First-principles data

NdPt2SiGe (I4mm) was studied in r2SCAN (remark: doubtful: the cell isn't fully relaxed), where its density of states within about 0.2 eV of the Fermi energy equals 1.520 states/eV per atom, its spin polarisation near the Fermi level equals 58.29 % and its largest local magnetic moment (spin contribution) equals 3.007 μ_B.
Within r2SCAN, Cs2Lu2Bi2S (I4/mmm) (under uniaxial strain of +2.4% in the [100] direction) is found to have a density of states within about 0.2 eV of the Fermi energy of 0.242 states/eV per atom, a strain energy per atom of 4.823 meV per atom and a stress along the uniaxial loading direction (positive for tension) of 1.778 GPa.
Within PBEsol, Sc3MnPd4 (P4/mmm) is found to have a density of states within about 0.2 eV of the Fermi energy of 0.821 states/eV per atom, a spin polarisation near the Fermi level of -21.16 % and a largest local magnetic moment (spin contribution) of 3.173 μ_B.
Within optB88-vdW, Hf3Ga2 (P4/mbm) (biaxially strained by +2% in the (001) plane) is found to have a density of states within about 0.2 eV of the Fermi energy of 1.007 states/eV per atom.
Within WC, Ca2PtAu (Amm2) (under uniaxial strain of -1.2% in the [100] direction) is found to have a density of states within about 0.2 eV of the Fermi energy of 0.346 states/eV per atom and an average v_F of 6.805 10⁵ m/s.
Within HSE06, SnSb3 (R-3m) is found to have a density of states within about 0.2 eV of the Fermi energy of 0.264 states/eV per atom.
Within MS-B86bl, BaCu2P2 (P4/nmm) is found to have a density of states within about 0.2 eV of the Fermi energy of 0.382 states/eV per atom.
Within MS0, Au4Ni (I4/mmm) is found to have a density of states within about 0.2 eV of the Fermi energy of 0.603 states/eV per atom.
MoCu8 (I4/mmm) was studied in HISS, where its density of states within about 0.2 eV of the Fermi energy equals 0.305 states/eV per atom.
Within PBEsol, simple cubic As is found to have a density of states within about 0.2 eV of the Fermi energy of 0.407 states/eV per atom and an average v_F of 16.66 10⁵ m/s.
Within BEEF-vdW, Mo2VS3Se3 (Cm) is found to have a density of states within about 0.2 eV of the Fermi energy of 0.426 states/eV per atom.
Ni3Pd2CuSn2 (Pm) was studied in PBEsol, where its density of states within about 0.2 eV of the Fermi energy equals 0.522 states/eV per atom.
Within PBEsol, Ni2AuAl (P4/mmm) is found to have a density of states within about 0.2 eV of the Fermi energy of 0.520 states/eV per atom and an average v_F of 4.758 10⁵ m/s.
Within r2SCAN, Au2InSn (P4/mmm) (constrained to the Au2AgSn lattice) is found to have a density of states within about 0.2 eV of the Fermi energy of 0.374 states/eV per atom.
Within PBEsol, ZrNiGa (P63/mmc) is found to have a density of states within about 0.2 eV of the Fermi energy of 0.901 states/eV per atom, an arithmetic mean of the Voigt and Reuss shear moduli of 51.96 GPa, a Young's modulus (Voigt–Reuss–Hill average) of 138.8 GPa, an elastic constant C11 of 250.4 GPa, an elastic constant C12 of 118.5 GPa and an elastic constant C13 of 122.0 GPa.
TiB (Pnma) (biaxially strained by +1.2% in the (010) plane) was studied in PBEsol, where its density of states within about 0.2 eV of the Fermi energy equals 0.511 states/eV per atom, its strain energy per atom equals 4.778 meV per atom and its mean in-plane stress σ_∥ (positive = tensile) equals 6.098 GPa.
Hf3S3Se2Te (P3m1) was studied in LDA, where its density of states within about 0.2 eV of the Fermi energy equals 0.194 states/eV per atom.
Within vdW-DF-cx, NbNi5 (C2/m) is found to have a density of states within about 0.2 eV of the Fermi energy of 0.839 states/eV per atom.
CaAg2Sn2 (I4/mmm) was studied in r2SCAN, where its density of states within about 0.2 eV of the Fermi energy equals 0.334 states/eV per atom.
Ni2TaAl (P4/mmm) was studied in PBEsol, where its density of states within about 0.2 eV of the Fermi energy equals 0.658 states/eV per atom, its average v_F equals 4.657 10⁵ m/s, its arithmetic mean of the Voigt and Reuss shear moduli equals 84.34 GPa, its Young's modulus (Voigt–Reuss–Hill average) equals 221.8 GPa, its elastic constant C11 equals 266.9 GPa and its elastic constant C12 equals 167.0 GPa.
Mn4GaGe3 (R3) was studied in BEEF-vdW, where its density of states within about 0.2 eV of the Fermi energy equals 0.784 states/eV per atom, its spin polarisation near the Fermi level equals 18.16 % and its largest local magnetic moment (spin contribution) equals 1.995 μ_B.
Within TPSS, Sc3CoCu2Al3 (P-62m) is found to have a density of states within about 0.2 eV of the Fermi energy of 0.912 states/eV per atom.
Within v2-sregTM, Co4Pd3 (I4/mmm) is found to have a density of states within about 0.2 eV of the Fermi energy of 0.854 states/eV per atom, a spin polarisation near the Fermi level of -62.75 % and a largest local magnetic moment (spin contribution) of 1.878 μ_B.
MnFeCo3PtNi2 (P2/m) (+3.6% (001) biaxial strain, out-of-plane dimension fixed) was studied in HSE06, where its density of states within about 0.2 eV of the Fermi energy equals 0.229 states/eV per atom, its spin polarisation near the Fermi level equals -25.74 % and its largest local magnetic moment (spin contribution) equals 4.019 μ_B.